crystal & symmetry & case & theory & remark & result \\
\hline
InP & F$\bar{4}$3m & in compression along [110], other stresses relaxed & r2SCAN meta-GGA & past the first instability in r2SCAN & lowest elastic wave modulus when strained 14% in compression -2.4 GPa; lowest elastic wave modulus when strained 16% in compression -6.8 GPa; lowest elastic wave modulus when strained 18% in compression -10.9 GPa \\
W & Im-3m & under a constant hydrostatic pressure of 4 GPa, in shear on (112) along [-1-11], other stresses relaxed, stress and strain counted from the hydrostatic state & r2SCAN meta-GGA & - & stiffness of the softest long-wavelength acoustic mode at a shear strain of 17.5% 4.8 GPa \\
Ge & Fd$\bar{3}$m & in biaxial tension in (100), equal strains in the plane, free along its normal & r2SCAN meta-GGA & - & stiffness of the softest long-wavelength acoustic mode at 14% biaxial strain 8.3 GPa \\
Fe & Im$\bar{3}$m & in tension along [111], other stresses relaxed & DFT (PBEsol) & past the first instability in PBEsol & smallest Christoffel matrix eigenvalue ρv² over all directions at 25% tensile strain -4.6 GPa \\